Computed values

Within LDA, CoNi2Si6 (cobalt nickel silicide) (Immm, orthorhombic) (-1% biaxial strain in the (001) plane) is found to have a density of states within about 0.2 eV of the Fermi level of 0.138 states/eV per atom, an energy relative to the unstrained cell of 2.852 meV/atom and a mean in-plane stress, positive in tension of -3.565 GPa.
Within vdW-DF-cx, 4H-silicon carbide (started as P63mc (form 1)) is found to have a formation energy of -0.25 eV per atom. In experiments on SiC (P63mc), the formation enthalpy is -66.6 kJ/mol, or -0.345 eV/atom (4H).
Ga2AlSb3 (Imm2) was studied in PET-OMat-S (machine-learned potential) (remark: without LO-TO splitting), where its highest zone-center phonon equals 306 cm⁻¹.
Within r²SCAN+rVV10, rock salt tin antimonide is found to have a mean Fermi velocity of 14.31 10⁵ m/s, a shear modulus (Hill average) of 31.32 GPa, a Young's modulus (Hill average) of 80.29 GPa, an elastic constant C11 of 137.8 GPa, an elastic constant C12 of 23.00 GPa and an elastic constant C44 of 20.38 GPa.
Ba2TiSnO6 (P4/mmm) (-3% biaxial strain in the (001) plane) was studied in PBE, where its calculated smallest direct gap equals 2.926 eV.
SrMn3Ge4O12 (Im-3) was studied in PBE+U, where its lattice constant a equals 7.496 Å.
VMoN2 (P-3m1) (+3% uniaxial strain along [0001]) was studied in PBEsol, where its density of states within about 0.2 eV of the Fermi level equals 0.478 states/eV per atom, its mean Fermi velocity equals 5.035 10⁵ m/s, its energy relative to the unstrained cell equals 18.48 meV/atom and its uniaxial stress, positive in tension equals 21.80 GPa.
Within GLLB-SC, Sr2TiSnO6 (strontium titanium tin oxide) (I4/m, tetragonal) (at 6 GPa) is found to have a calculated band gap of 5.33 eV.